Simulation summary

Within HSE06 on r2SCAN geometries, a Ga atom (bonded to 4 O; 3.24 Å from the defect) at interstitial H (charge +1; as a hydroxyl; nearest metals Ga at 2.4 Å, Zn at 2.5 Å, In at 2.9 Å, Zn at 2.9 Å and Zn at 3.0 Å) in low-density amorphous InGaZnO₄ (5.24 g/cm³) (remark: such values missed their lab check; a learned potential made the glass; includes a lasting rearrangement of the glass) is found to have a gallium-71 quadrupolar coupling C_Q of 13.6 MHz.